{"compound": "rhombohedral barium titanate", "system": "+3% [0001]/[11-20] shear strain", "method": "PBEsol0", "calculated lowest direct bandgap [eV]": 5.109, "measured": "unstrained BaTiO3 (tetragonal, P4mm): smallest direct gap 3.05 eV (single crystal, 298 K, from k^2 extrapolation, optical absorption edge)"}
{"compound": "InSbSe2Te", "system": "free-standing 2D crystal, cell parameters taken from BiSbSe2Te", "method": "HSE06", "calculated lowest direct bandgap [eV]": 1.601}
{"compound": "CdI2Mg3N2", "space_group": "Cmm2", "system": "ε_[010] = +1.6%, uniaxial", "method": "HSE06@PBE", "remark": "doubtful: the step to a band edge, which was taken from another method's bands, may not hold here", "calculated lowest direct bandgap [eV]": 1.686}
{"compound": "spinel magnesium gallate", "method": "r2SCAN", "calculated lowest direct bandgap [eV]": 4.043}